[r2SCAN meta-GGA] V5Cr in Cmmm: DOS at the Fermi level = 1.26 per eV per atom
[r2SCAN meta-GGA] SrGa2AlGe in Imm2: unscreened intraband plasma energy = 5.02 eV, smallest principal Drude plasma energy ħω_p = 2.94 eV, lowest plasmon energy ħω_pl = 13.27 eV, solar absorptance αs (opaque) = 39 %, daylight transmission at 10 nm thickness = 15 %, hyperbolic window width = 0.00 eV
[r2SCAN+rVV10 shifted to the HSE06 gap] BaBeCl4 in P21/m: static refractive index n(0) = 1.67, ion-clamped dielectric constant = 2.81, 589 nm refractive index = 1.69, long-wavelength Δn = 0.028, Δn at 589 nm = 0.029, Abbe number = 51
[r2SCAN+U] NiSbO2 in R-3m: number of electrons in occupied 3d states per Ni atom = 8.2, EF-referenced center of mass of the occupied Ni 3d partial DOS = -3.21 eV, number of electrons in occupied 5s states per Sb atom = 1.5, EF-referenced center of mass of the occupied Sb 5s partial DOS = -8.56 eV, number of electrons in occupied 5p states per Sb atom = 2.2, EF-referenced center of mass of the occupied Sb 5p partial DOS = -4.48 eV
[r2SCAN+SOC] BaBON in P21/c: valence-band spin splitting Δv = 0.00 meV, linear spin-splitting coefficient for holes = 0.00 eV Å, energy separation of the spin-split conduction bands = 0.00 meV, spin-splitting coefficient α for conduction electrons = 0.00 eV Å
[r2SCAN meta-GGA] Hf2Ni2Rh4B in I4/mmm: electric field gradient (EFG) Vzz at hafnium nuclei = -4.12 ×10²¹ V/m², electric field gradient asymmetry η at the hafnium nucleus = 0.00, Hf NQCC (absolute value) = 336 MHz, position of the highest-frequency peak in the hafnium NQR spectrum = 71.9 MHz, electric field gradient (EFG) Vzz at nickel nuclei = 0.77 ×10²¹ V/m², electric field gradient asymmetry η at the nickel nucleus = 0.00
[r2SCAN meta-GGA] WPt9Al2 in P4/mmm: electric field gradient (EFG) Vzz at tungsten nuclei = 5.26 ×10²¹ V/m², electric field gradient asymmetry η at the tungsten nucleus = 0.00, electric field gradient (EFG) Vzz at aluminum nuclei = 0.16 ×10²¹ V/m², electric field gradient asymmetry η at the aluminum nucleus = 0.00, Al NQCC (absolute value) = 0.561 MHz, position of the highest-frequency peak in the aluminum NQR spectrum = 0.168 MHz
[r2SCAN meta-GGA] Ni4Cu in Immm: Ni–Ni nearest-neighbor distance = 2.44 Å, Cu–Cu nearest-neighbor distance = 2.47 Å
[r2SCAN meta-GGA] full-Heusler Fe2TiSi: volume per atom = 11.2 Å³ per atom
[r2SCAN meta-GGA] BaLaPt2Zn2 in P-3m1: shortest Pt–Zn bond length = 2.58 Å, shortest La–Pt bond length = 3.14 Å, shortest Ba–Zn bond length = 3.46 Å
[r2SCAN meta-GGA] ScRh2Si2 in I4/mmm: number of electrons in occupied 3d states per Sc atom = 1.8, EF-referenced center of mass of the occupied Sc 3d partial DOS = -2.22 eV, number of electrons in occupied 4d states per Rh atom = 8.4, EF-referenced center of mass of the occupied Rh 4d partial DOS = -3.52 eV, number of electrons in occupied 3p states per Si atom = 2.9, EF-referenced center of mass of the occupied Si 3p partial DOS = -4.19 eV
[r2SCAN meta-GGA] Hf2ZnGa in Amm2: absorptive part of the interband relative permittivity at 3 eV = 9.2, absorptive part of the interband relative permittivity at 5 eV = 11